First-principles data

When SrCa3SiGe in Cm is calculated with MACE-MPA-0+D3(BJ) (machine-learned potential), the B0 is 39 GPa.
When Ni3Pd3Pt2 in #47 is calculated with EAM (force field), the B0 is 208 GPa.
When Hg3Zn4Te7 in Cm is calculated with Stillinger-Weber (force field), the B0 is 48 GPa.
When SnNiCr in #216 is calculated with DFT (PBEsol) (remark: not the ground state), the B0 is 118 GPa.
We ran PET-OMat-S (machine-learned potential) on In6AsSb5 in #25 and found that its B0 is 40 GPa.
When Sn3Pb4Te7 in #160 is calculated with SevenNet-0 (machine-learned potential), the B0 is 39 GPa.
When InFe6Si in #187 is calculated with PET-OMat-S (machine-learned potential), the B0 is 131 GPa.
When Ti in Fm-3m is calculated with r2SCAN meta-GGA, the B0 is 114 GPa. Experimentally, Ti (α, P63/mmc) has a bulk modulus of 108.4 GPa.
When MnGeF6 in #2 is calculated with MACE-MPA-0 (machine-learned potential), the B0 is 35 GPa.
We ran GFN1-xTB (tight binding) on Pb5HgSe6 in C2/m and found that its B0 is 88 GPa.
When Al4CoCr3 in #123 is calculated with PET-OMat-S (machine-learned potential), the B0 is 123 GPa.
We ran DFT (PBEsol) on TaCoIrAl5 in Pmm2 and found that its B0 is 161 GPa.